Calculations on ScRhBi (space group F-43m, no. 216) with r2SCAN meta-GGA yield a mean Bader effective charge QB of Sc of 1.59 e, a mean Bader effective charge QB of Rh of -1.29 e and a mean Bader effective charge QB of Bi of -0.30 e. With r2SCAN meta-GGA, we obtain for TlRa2BiO6 (space group I4/m, no. 87) an E_f of -1.80 eV per atom. Calculations on SrMg3Al2 (space group C2/m, no. 12) with r2SCAN meta-GGA yield a real part ε1 of the complex permittivity for 633 nm light of -5.7 and an absorptive part ε2 of the complex permittivity for 633 nm light of 24. With r²SCAN+rVV10, we obtain for C4H12N2O13Si6 (space group C2/c, no. 15) an E_f of -1.63 eV per atom.